Computed values

Formula, Space group, Case, Theory, Remark, Result, measured
In4Ga3As4Sb3, R3m, -, HSE06, -, formation energy from the elements -0.27 eV/atom, -
orthorhombic Hf₃Mo₂Pd, Cmmm, "(010)-oriented surface, 20.6 Å film", HSE06, -, DOS within ~0.2 eV of EF 0.722 states/eV per atom, -
trigonal RbFeGaF₆, P312, "neutral Rbᵢ center, 27-atom cell", PBEsol, -, total magnetic moment per cell 11.07 μB; highest spin moment of any atom 3.368 μB, -
SrNi₂Ga₂, -, "(101) film, about 12 Å thick (on the ordered crystal's own axes)", MS-PBEl, -, DOS within ~0.2 eV of EF 0.543 states/eV per atom, -
monoclinic HfRuGe, Cc, "As_Ge center (next to 3 Hf and 6 Ru), 1 in 12", PBEsol, -, DOS within ~0.4 eV of EF 0.363 states/eV per atom, -
Hf6VBi2, P31m, "P substituting for Bi, 1 in 6", PBEsol, -, ΔE_sub -1.74 eV, -
Cu₇Zn₂, -, "(10-10) film, about 12 Å thick", PBEsol, -, theoretical band gap Eg 0.00 eV, -
Hg3Zn2Te5, I-4m2, -, Stillinger-Weber (force field), without LO-TO splitting, highest-frequency Γ mode without LO–TO splitting 258 cm-1, -
triclinic Ni₃Sn₂Sb₂, P1, "neutral Ni_Sb center (5-fold site), 35-atom cell, from the pure elements", r2SCAN, -, formation enthalpy 0.90 eV, -
monoclinic YScN₂, C2/m, "neutral Yᵢ center, 32-atom cell", HSE06, -, theoretical maximum bandgap in the neighbourhood of the Fermi energy 1.265 eV; theoretical energy gap between occupied and unoccupied states 0.000 eV, -
RuNi3Al4, P4/mmm, -, r2SCAN, -, lattice parameter along the a axis 2.956 Å; unit-cell parameter c 11.16 Å; calculated density 6.559 g/cm^3; avg. NN distance rNN 2.502 Å; shortest nearest-neighbor distance 2.482 Å, -
Cs5AuAs2, R-3m, "(11-20) surface, 9.2 Å film", PBEsol, -, ionisation energy 2.08 eV, -
orthorhombic Cs₂PdAuO₄, Amm2, -, BLYP, -, DOS within ~0.2 eV of EF 0.746 states/eV per atom, -
monoclinic Pt₂SSe₂Te, Cm, "P_S center (site 1 of 2), 1 in 6", PET-MAD-S 1.6 (machine-learned potential), doubtful: it includes the strain energy of another functional's geometry, ΔE_sub 0.47 eV, -
tetragonal ScPd₄As₂, P4₂/mnm, "Si_As center, 1 in 8", PBEsol, -, DOS within ~0.4 eV of EF 0.581 states/eV per atom, -
cubic YbPb₃, Pm3̄m, "(111)-oriented surface, 5.6 Å film", HSE06, -, theoretical band gap Eg 0.00 eV, "bulk YbPb3 (L1_2, Pm-3m): band gap 0 eV (a metal, no gap)"